First-principles data

According to DFT-HSE06, monoclinic C18H14O4S3 (P21) has a calculated band-gap energy of 3.4 eV. According to DFT-r2SCAN, monoclinic Ba3 Ca1 O9 Rh2 (C2/c) has a magnetic polarization J of 0.21 T and a spin polarization P at the Fermi energy of -100 %. At the DFT-HSE06 level, Chevrel-phase SrMo6S8 shows a size of the largest magnetic moment inside any molybdenum atomic sphere of 0.17 μ_B. According to r²SCAN+U, monoclinic Cu1 F6 Mg1 Na2 (P21/c) has a maximum integrated spin magnetization within an atomic sphere of 0.82 μ_B, an average spin splitting in the highest 1 eV of occupied states of 0.002 eV, a mean spin-splitting energy over the first 1 eV of the unoccupied bands of 0.00 eV and an energy of the lowest competing magnetic order relative to the lowest altermagnetic order of 0.0 meV per magnetic atom. According to DFT-r2SCAN, tetragonal Au4 Ca5 Ga1 (P4/mmm) has a λ_dip (reflectance) of 410 nm and a reflectance at the dip of 39 %. At the r²SCAN+rVV10 level, tetragonal Cl4 Ra1 Sr1 (P4/mmm) shows an average QTAIM atomic volume of Ra of 29.9 Å3, an average QTAIM atomic volume of Sr of 19.3 Å3 and an average QTAIM atomic volume of Cl of 32.9 Å3. According to DFT-r2SCAN, rhombohedral La4 Mg3 Sn1 (R-3m) has a DOS at E_F of 1.01 per eV per atom. At the DFT-r2SCAN level, rhombohedral Au6 Ni1 Zn12 (R-3m) shows a mean Bader effective charge Q_B of Ni of -0.07 e, a mean Bader effective charge Q_B of Au of -0.64 e and a mean Bader effective charge Q_B of Zn of 0.33 e. According to r²SCAN+rVV10, cubic Cs4 Np1 S12 U3 (Im-3m) has a valence-band effective DOS at 300 K of 1.3e+20 cm^-3, a splitting between the top valence band and the next same-spin band of 0.00 eV and an absolute energy difference between the majority- and minority-spin VBMs of 0.02 eV. At the DFT-r2SCAN level, monoclinic Ca2 Cu1 O8 P2 (C2/m) shows a m* of holes at 4° from the a-axis of 4.0 mₑ, a hole effective mass along [010] of 8.1 mₑ and a hole effective mass at 4° from the normal to the ab plane of 37 mₑ. At the DFT-r2SCAN level, cubic Al1 Mg1 Pd1 Rh1 (F-43m) shows an abs. cross section per particle volume (small sphere in water, 400–700 nm) of 24 μm²/μm³ and an abs. cross section per particle volume (small sphere in water, 700–1350 nm) of 6.9 μm²/μm³. According to DFT-r2SCAN, the 151Eu Mössbauer spectrum of EuCdB5O10 (P21/c) has an isomer shift (IS) at the Eu site relative to EuF3 of 0.1 mm/s. According to DFT-r2SCAN, hexagonal Al6 Au3 Y2 (P-62m) has a principal component of the electric field gradient at the yttrium site of -1.96 ×10²¹ V/m² and an electric field gradient asymmetry η at the yttrium nucleus of 0.00. According to DFT-r2SCAN, tetragonal CaTiO3 (I4/mcm) has a CBM effective mass of 0.86 mₑ. According to DFT-r2SCAN, monoclinic O12 Sb2 Zn7 (C2/c) has a first-neighbor distance r(Zn–O) of 1.92 Å and a first-neighbor distance r(Sb–O) of 1.96 Å. At the DFT-r2SCAN level, tetragonal Cu1 Nb1 Sc2 (P4/mmm) shows a volume per atom of 19 A^3/atom.